First-principles data

BeSiN2 (010) covered by hexagonal Co (10-11) by r2SCAN+rVV10 (remark: this method failed a lab check: work of separation) → work of separation 2.61 J m-2